Simulation summary

When Ba2OTe [P4/nmm] is calculated with a fit to the RPA's screening (on r2SCAN's bands), the range-separation parameter is 1.22 Å⁻¹.

We ran a fit to the RPA's screening (on r2SCAN's bands) on defect chalcopyrite CdGa2Te4 [I-4] and found that its range-separation parameter is 1.15 Å⁻¹.

When Al₄O₈Si [No. 12] is calculated with a fit to the RPA's screening (on r2SCAN's bands), the range-separation parameter is 1.47 Å⁻¹.

When geikielite (MgTiO3) [R-3] is calculated with a fit to the RPA's screening (on r2SCAN's bands), the range-separation parameter is 1.45 Å⁻¹.

We ran a fit to the RPA's screening (on r2SCAN's bands) on BeMgO₄Zn₂ [No. 121] and found that its range-separation parameter is 1.43 Å⁻¹.

We ran a fit to the RPA's screening (on r2SCAN's bands) on kesterite BeCu₂Se₄Sn and found that its range-separation parameter is 1.21 Å⁻¹.

When ordered Mg₀.₇₅Cd₀.₂₅Se [No. 215] is calculated with a fit to the RPA's screening (on r2SCAN's bands), the range-separation parameter is 1.15 Å⁻¹.

We ran a fit to the RPA's screening (on r2SCAN's bands) on La₂O₇Sn₂ pyrochlore and found that its range-separation parameter is 1.41 Å⁻¹.

We ran a fit to the RPA's screening (on r2SCAN's bands) on In₄P₄SZn [No. 160] and found that its range-separation parameter is 1.19 Å⁻¹.

We ran a fit to the RPA's screening (on r2SCAN's bands) on Li5AsS4Br2 [Amm2] and found that its range-separation parameter is 1.20 Å⁻¹.

We ran a fit to the RPA's screening (on r2SCAN's bands) on P₄Se₅ [No. 4] and found that its range-separation parameter is 1.19 Å⁻¹.

When FeSi-type OsSi [No. 198] is calculated with a fit to the RPA's screening (on r2SCAN's bands), the range-separation parameter is 1.51 Å⁻¹.

We ran a fit to the RPA's screening (on r2SCAN's bands) on CaO and found that its range-separation parameter is 1.44 Å⁻¹.

When Hf₂O₅Se₂Tb₂ [No. 139] is calculated with a fit to the RPA's screening (on r2SCAN's bands), the range-separation parameter is 1.32 Å⁻¹.

We ran a fit to the RPA's screening (on r2SCAN's bands) on CdGaSbTe [No. 160] and found that its range-separation parameter is 1.13 Å⁻¹.

We ran a fit to the RPA's screening (on r2SCAN's bands) on PbSi3O8 [P3221] and found that its range-separation parameter is 1.30 Å⁻¹.